CsSrAsSe4 in P212121, (010) surface by r2SCAN+rVV10 -> E_surf 0.30 J/m^2
InKTe2 in I4/mcm by DD-RSH-CAM with spin-orbit coupling -> computed E_gap 1.95 eV